Computed values

## orthorhombic SnGeSSe (space group Pmc2_1), (1 1 0) face, 5.8 Å thick
PET-OMat-S (machine-learned potential) results
surface formation energy: 0.1 J/m²

## B2 CoFe, (1 1 0) face, 12.1 Å thick
GGA-PBE results
net magnetization: 2.3 μB/atom

## half-Heusler YPtBi, substitutional cobalt on the platinum site (Co_Pt), site fraction 1/8
GGA-PBEsol results
remark: doubtful
substitution energy: 1.8 eV

## hexagonal TaN (space group P-62m), (10-10) face, 7.5 Å thick
AM05 results
remark: doubtful: it includes the strain energy of another functional's geometry
surface formation energy: 3.1 J/m²